We ran r2SCAN+rVV10 on trigonal VWSe$_3$Te in P3m1, no. 156 and found that its E$_f$ is -0.60 eV per atom.

When TaMoPd10 in C2/m is calculated with mBEEF (remark: doubtful: it includes the strain energy of another functional's geometry), the E$_f$ is -0.26 eV per atom.

We ran DFT (LDA) on rhombohedral In$_3$Ga$_2$P$_3$Sb$_2$ in R3m, no. 160 (remark: doubtful: it includes the strain energy of another functional's geometry) and found that its E$_f$ is -0.10 eV per atom.

When tetragonal zirconium diantimonide in P4/nmm, no. 129 is calculated with TPSS, the E$_f$ is -0.55 eV per atom.

When tetragonal ZrInAl$_2$ in I$\bar{4}$m2, no. 119 is calculated with MS1, the E$_f$ is -0.42 eV per atom.

When HfZr2NiRu2 in I4mm is calculated with DFT-PBEsol, the E$_f$ is -0.55 eV per atom.

When tetragonal K$_2$Na$_2$Cd$_4$BiAs$_3$ in I4mm, no. 107 is calculated with DFT-PBEsol, the E$_f$ is -0.33 eV per atom.

We ran vdW-DF2 on monoclinic Rb$_2$NaInBr$_4$ in P2/m, no. 10 and found that its E$_f$ is -1.75 eV per atom.